hydroxyl-covered (0001) face of alpha-Al2O3 with 15.3 bridged OH groups/nm², band of the antisymmetric Si-C stretch of CH3 bonded to Si (mixed with the Al-O stretch of OH bonded to two Al; 2 modes per cell) at the reacting site before the step O-SiMe3* + Al2Me6 → O-Al2Me5* + SiMe4 (earlier: SiMe3(NMe2) binds at O-H and loses NMe2 as HNMe2), 1.4 nm² cell / DFT-PBEsol (remark: such values missed their lab check in r2SCAN+rVV10) / intensity-weighted ⟨ν̃_harm⟩ 644 cm-1
alpha-quartz SiO2 (space group P3221), defect pair of substitutional Sn on the Si site and interstitial F, in its lowest form at each charge / DD-r²SCAN (remark: not checked against measurements) / ε(0/-) − E_v 3.33 eV / pressure dependence of the (0/-1) level above E_V, d(E_T − E_V)/dP 32 meV/GPa / pressure coefficient of the energy separation from the (0/-1) level up to the CBM 97 meV/GPa